According to LAK on r²SCAN geometries, an In atom (with a share of the trapped electrons; neighbours O at 2.17, 2.18, 2.18 and 2.24 Å; nearest metal Ga at 2.62 Å; 3.84 Å from the defect) at interstitial H (charge -1; as a hydroxyl; nearest metals Ga at 2.6 Å, Ga at 2.7 Å, Zn at 2.8 Å, In at 2.9 Å and In at 3.0 Å) in low-density non-crystalline InGaZnO4 (mass density 5.53 g/cm³) (remark: such values missed their lab check, which had only other elements; a learned potential made the glass; metals trap two of the electrons, and in HSE06 such forms are almost never as stable as charge +1; includes a lasting rearrangement of the glass; the sign means little, as η is near 1) has a ¹¹⁵In nuclear quadrupole coupling constant (C_Q) of -249 MHz and an asymmetry η_Q of the quadrupole coupling tensor of 0.96.